DFT results

* aqueous conversion of [BiF2(H2O)5]⁺ (distorted pentagonal bipyramidal, singlet) to [BiF2(H2O)3]⁺ (square pyramidal, singlet), balanced by liquid water: r2SCAN-D4/SMD//B3LYP-D4 with no outer waters (remark: not checked against measurements) ΔG° at 25 °C 0.9 kJ mol⁻¹
* aqueous conversion of [Zn(C6H4N3)(H2O)5]⁺ (octahedral, singlet, ligand bound by 1 ring N) to [Zn(C6H5N3)(OH)(H2O)3]⁺ (trigonal bipyramidal, singlet, ligand bound by 1 ring N, protonated at ring N), balanced by liquid water; ligand, in any protonation state: benzotriazole: PBE0-D3(BJ)/SMD//B3LYP-D4 with no outer waters (remark: not checked against measurements) ΔG° at 25 °C 12.6 kJ mol⁻¹